DFT results

(42-63) twin interface in Ru (hcp) | r²SCAN | r_void,max (void center to nearest nucleus) 2.19 Å
a free-standing (010) film of 6 cation layers cut from monoclinic (P21/c) Hf0.5Zr0.5O2, Hf and Zr in alternate planes, in-plane lattice relaxed, with areas as cut, bare | r²SCAN+rVV10 (remark: not checked against measurements) | mean bond distance from O to its 2 nearest-neighbor cations at the surface where the vacuum level is higher 1.98 Å | mean QTAIM charge of O coordinated by 2 cations at the surface with the higher vacuum level -1.24 e | mean bond distance from O to its 4 nearest-neighbor cations at the surface where the vacuum level is higher 2.22 Å | mean QTAIM charge of O coordinated by 4 cations at the surface with the higher vacuum level -1.37 e
bare W(110), C atom (in CO; bonded to O, and to 3 W of the surface) of the adsorbed product of the step Ru(dmbd)(CO)3 → Ru(dmbd)(CO)2* + CO* (dmbd = 2,3-dimethylbutadiene), coverage 0.88 per nm² | RPBE ΔSCF on r²SCAN+rVV10 geometries (remark: not checked against measurements; the product may have lower forms) | C 1s core-level shift (CLS), vacuum-referenced by adding the adsorbate-free surface's work function, from the C with bonded neighbors O and Ru in gaseous Ru(dmbd)(CO)3 -3.26 eV
pristine copper (111) substrate, O atom (bonded to Mo) of intact adsorbed MoO2Cl2, coverage 1.14 per nm² | PBEsol ΔSCF on r²SCAN+rVV10 geometries (remark: its lab check passed, but had no case like this; partly dissociated, with a bond stretched by over 18%; at best metastable, as a reacted form is lower) | oxygen 1s electron binding energy below the Fermi level after calibration against a single experimental peak 529.99 eV
amorphous SiO2 with 4.1 OH/nm², reaction O-[C4H12NSi]* + Ta(NMe2)5 → O-Ta(NMe2)4* + [C4H12NSi]NMe2 (Ta(NMe2)5 = pentakis(dimethylamido)tantalum) at a full inhibitor layer of bis(dimethylamino)dimethylsilane (bound by SiMe2(NMe2)2 + H* → SiC4H12N* + C2H7N; 2.1 per nm²), less one molecule per cell,, 1.45 nm² cell, gas at 10 Pa | transition-state theory on rev-vdW-DF2//r²SCAN+rVV10 (remark: not checked against measurements; from a constrained structure, not a true saddle; one patch of a glass that a learned potential made; the reference layer relaxed to a lower form; the slab has a lower form; with estimated vibrations) | log10 of the net rate per site in s⁻¹ at 150 °C, for this reaction in the absence of competing ones -16.1 | log10 of the net rate per site in s⁻¹ at 250 °C, for this reaction in the absence of competing ones -13.3 | log10 of the net rate per site in s⁻¹ at 350 °C, for this reaction in the absence of competing ones -11.4
freestanding rutile-type TiO2 (P42/mnm) nanosheet with (101) faces and a thickness of 6 cation layers, at +2% biaxial strain, bare | r²SCAN+rVV10 (remark: not checked against measurements) | ECN of cation layer 1 from each surface, averaged over the two sides 4.1 | ECN of cation layer 2 from each surface, averaged over the two sides 5.6 | ECN of cation layer 3 from each surface, averaged over the two sides 5.65
amorphous In-Ga-Zn-O (In:Ga:Zn = 3:1:2), O atom (neighbours Ga at 1.83 Å (which has 4 O), Zn at 2.08 Å (4 O), In at 2.18 Å (6 O), In at 2.35 Å (6 O)), defect-free, quenched sample 2, rearranged to a lower form, 1 eV broadening, energy scale calibrated to ZnO's measured peak | r²SCAN with half a core hole (remark: not checked against measurements; a learned potential made the glass) | maximum cross-section σ_max of the 1st of 3 O K-edge absorption peaks 1.17 Mb | maximum cross-section σ_max of O K-edge absorption peak 2 of 3 0.99 Mb | photoabsorption cross-section σ at the 3rd of 3 O K-edge peaks 0.95 Mb
amorphous In-Ga-Zn-O (In:Ga:Zn = 10:1:1), O atom (of a hydroxyl; neighbours In at 2.18 Å (which has 5 O), In at 2.19 Å (5 O); H at 0.982 Å; 0.98 Å from the defect) at interstitial H (charge +1; as a hydroxyl; nearest metals In at 2.6 Å, In at 2.6 Å, In at 3.0 Å, In at 3.1 Å and In at 3.2 Å) | r²SCAN with a full core hole (remark: such values missed their lab check; a learned potential made the glass; includes a lasting rearrangement of the glass) | E_onset(with defect) − E_onset(without defect) for the same atom's O K-edge absorption 1.95 eV | O K-edge NEXAFS centroid shift referenced to the same atom without the defect 1.20 eV
gas-phase reaction IrBr3 + SiH4 → IrHBr2 + SiH3Br | r²SCAN-D4//PBE0-D3(BJ) (remark: not checked against measurements; a ground state's spin is unsure) | heat of reaction at 298 K (ΔH, negative if exothermic) -68.6 kJ mol⁻¹
Ge-doped monoclinic ZrO2 (P21/c, 12.5% of cation sites) with the dopants successively filling adjacent cation planes perpendicular to the a axis of the polar phase, stress-free, Zr28Ge4O64 cell | GGA-PBEsol | tr(ε^S)/3 (static, relative) 20.9 | minimum principal static dielectric constant (clamped, constant strain) 17.2 | intermediate principal value of the clamped static dielectric tensor 21.6 | maximum principal value of the clamped static dielectric tensor (constant strain) 23.8
gaseous Sn(CF3)⁻, triplet, anion of: (trifluoromethyl)tin | ωB97X-D3(BJ) | zero point energy (ZPE) 0.330 eV | lowest vibrational frequency in the harmonic approximation 174 cm-1 | ω_max (harmonic) 1114 cm-1
InGaZnO4 quenched into the amorphous state at 3 K ps⁻¹, O atom (bonded to 1 In, 1 Ga and 2 Zn at 1.80 to 2.23 Å), defect-free, quenched sample 8 | LAK on r²SCAN geometries (remark: such values missed their lab check; a learned potential made the glass) | C_Q(¹⁷O) -2.50 MHz
gaseous AgCl(CO), name: carbonylchlorosilver | ωB97X-D3(BJ) | r(Ag-Cl) 2.266 Å | r(Ag-C) 2.018 Å | θ_C-Ag-Cl 180 °
O site occupied by H in a stack of amorphous HfO2 between two TaN(001) contacts, 1.7 Å from the electrode's outer plane at interface 1, at a site bonded to 3 Hf + 1 Ta, 8.0×10¹³ per cm² | LAK (remark: one site in one model; only its sign was checked against measurements) | change in electron barrier height, ΔΦB,n (positive = higher EWF) -0.17 eV
hexagonal gallium nitride, Be atom occupying a Ga lattice site, net spin 1 μB at charge 0 and 0 μB at charge -1 | HISS (remark: this level is far from its measurements) | configuration coordinate displacement ΔQ for the 0/-1 transition 2.97 amu^½ Å | maximum atomic displacement between charge states 0 and -1 0.47 Å
CHCHC* on Pt(111) | RPBE//rev-vdW-DF2 (remark: the same calculation in rev-vdW-DF2 missed its lab check) | E_f (vs. CH4(g), H2(g)) 4.58 eV
amorphous In-Ga-Zn-O (In:Ga:Zn = 2:1:2), Ga atom (bonded to 4 O; 2.34 Å from the defect) at interstitial H (charge +1; as a hydroxyl; nearest metals Ga at 2.3 Å, Zn at 2.5 Å, In at 2.5 Å, Ga at 2.6 Å and Zn at 2.9 Å) | HSE06 on r²SCAN geometries (remark: such values missed their lab check; a learned potential made the glass) | ⁷¹Ga NMR quadrupolar coupling parameter C_Q -10.8 MHz
tungsten carbide (P-6m2, hexagonal), Ru atom occupying a C lattice site, rich limits set by the pure elements or spontaneous vacancies, ignoring other compounds | optB86b-vdW on r²SCAN geometries (remark: not checked against measurements) | solution energy of Ru under W-rich conditions, relative to bulk Ru 7.30 eV | solution energy of Ru under C-rich conditions, relative to bulk Ru 7.79 eV
initially clean rutile SnO2(110) with 1.6 O atoms per nm² each replaced by 2 Cl atoms, 1.29 nm² cell | r²SCAN+rVV10 (remark: sensitive to the slab's thickness) | total number of ruptured back bonds in the cell 0.0
gas-phase ion-pair formation e⁻ + Ir(hfac)(CO)2 → Ir(hfac)(CO)⁻ + CO⁺ + e⁻, hfac: hexafluoroacetylacetonato | PBE0-D3(BJ)//ωB97X-D3(BJ) (remark: not checked against measurements) | thermodynamic threshold (T = 0 K) 14.65 eV
pristine molybdenum (110) substrate, Ti atom (in Cl3Ti; bonded to 3 Cl, and to 3 Mo of the surface) of the adsorbed product of the step TiCl4 → TiCl3* + Cl*, coverage 0.89 per nm² | RPBE ΔSCF on r²SCAN+rVV10 geometries (remark: its lab check passed, but had no case like this; its calibration, in a metal, may not carry over; the product may have lower forms; less sure for a transition metal in a compound) | titanium 2p3/2 electron binding energy below the Fermi level after calibration against a single experimental peak 454.11 eV
Si-Ge bond breaking by F⁻(aq) in SiGe modeled as a SiH(GeH3)(SiH3)-GeH3 cluster, 3 further explicit waters, etchant at 1 mol/L, associative path | ωB97M-V/C-PCM//B3LYP-D4 (remark: this method missed its lab check; ωB97M-V's barriers for Ge and SiGe are far above those from measured etch rates) | Gibbs energy of activation at 25 °C taken as the largest increase from the reactants or any preceding minimum 85.6 kJ mol⁻¹ | per-bond log10 TST rate (rate in s⁻¹) for 1 M etchant at T = 25 °C -2.2
a-InGaO (In:Ga = 1:5), Ga atom (bonded to 5 O at 1.85 to 2.27 Å), defect-free, quenched sample 1 | r²SCAN with semicore states (remark: such values missed their lab check; a learned potential made the glass) | ⁷¹Ga NMR quadrupolar coupling parameter C_Q 14.4 MHz
wurtzite aluminum nitride, vacancy-assisted diffusion of substitutional Ga on Al sites, path: the lowest for long-range travel within one plane, charge -3 | r²SCAN (remark: a rival form or path lies close; not checked against measurements) | lowest eigenvalue of the saddle-point elastic dipole tensor relative to the orientation-averaged ground state (positive for lattice expansion) -13.9 eV | intermediate principal value of the saddle-point elastic dipole tensor relative to the orientation-averaged ground state (positive = expansive) -1.7 eV | max. principal value of the migration dipole tensor, transition state minus orientational average of the ground state (> 0 for expansion) 4.5 eV
C15 Au2Bi, r2SCAN structure | LAK + Boltzmann transport with a constant mean free path (remark: the same calculation in r2SCAN missed its lab check) | apparent charge-carrier density from the modulus of the mean Hall constant at 295 K 14.5 ×10²² cm⁻³ | 295 K Hall mobility per nm of MFP 0.199 cm² V⁻¹ s⁻¹
K–As pair (neutral atoms, isolated), lowest electronic state found, classical scattering by the repulsive part of the potential, by centre-of-mass energy | scalar-relativistic ωB97M-V (remark: not checked against measurements) | momentum transfer cross-section σmt at a collision energy of 100 eV 3.91 Å² | momentum transfer cross-section σmt at a collision energy of 300 eV 2.28 Å² | momentum transfer cross-section σmt at a collision energy of 1000 eV 1.11 Å² | momentum transfer cross-section σmt at a collision energy of 3000 eV 0.543 Å²
(OH + H)/Si(100)-(2×1) (one pair per dimer, all OH on one side of the row), Hf atom (in Cl3Hf; bonded to 3 Cl, and to 2 O of the surface) of the adsorbed product of the step O-H* + HfCl4 → O-HfCl3* + HCl, coverage 0.85 per nm² | r²SCAN+rVV10 (remark: the product may have lower forms) | length of the shortest hafnium–chlorine bond 2.33 Å | longest Hf–Cl bond length 2.36 Å | shortest Hf(adsorbate)–O(surface) bond length 1.92 Å | largest Hf(adsorbate)–O(surface) bond distance 2.44 Å | height relative to the topmost heavy atom of the surface before adsorption 1.5 Å
4H-silicon carbide, complex of the Si vacancy and a B atom occupying a Si lattice site, on the hexagonal site of Si and the hexagonal site of Si, net spin 1 μB at charge 0 and 0 μB at charge -1 | DD-r²SCAN (remark: the same atoms are lower as another defect; may be a broken-symmetry spin state; the spin is unsure; such values missed their lab check) | Eem for electron capture at q = 0 (vertical, if radiative) 1.79 eV | optical ionization energy (vertical) for electron detrapping from charge -1 2.92 eV | vertical luminescence energy for valence-band hole capture, initial defect charge -1 0.58 eV | vertical photoionisation energy for hole release from charge state 0 1.71 eV
bare Rh(111), C atom (bonded to 3 H and C) of intact adsorbed EtOH, coverage 1.01 per nm² | PBEsol ΔSCF on r²SCAN+rVV10 geometries (remark: not checked against measurements) | core-level C 1s binding-energy shift (relative to C bonded to 3 H and C in gaseous EtOH, after adding the adsorbate-free surface's work function) -1.08 eV
amorphous Al2O3 with 7.2 OH/nm², reaction SiMe3(NEt2) → SiMe3* + NEt2* (SiMe3(NEt2) = (diethylamino)trimethylsilane), 1.11 nm² cell | ωB97M-V//r²SCAN+rVV10 (remark: r2SCAN+rVV10 missed its lab check on barriers; one patch of a glass that a learned potential made; the slab has a lower form) | ΔE‡ (from the adsorbed state) 1.45 eV | ETS relative to the separated reactants 0.34 eV
an O vacancy with added 2 F near the interface of amorphous Al2O3 on amorphous InGaZnO4, 6.6 Å into the amorphous InGaZnO4 from interface 2 | HSE (remark: one site in one model) | net spin moment of the cell at charge 0 0.00 μ_B
WAl12 (Im-3, cubic), r2SCAN structure | LAK | ρ₀λ product (constant mean free path approximation) 22.9 ×10⁻¹⁶ Ω m²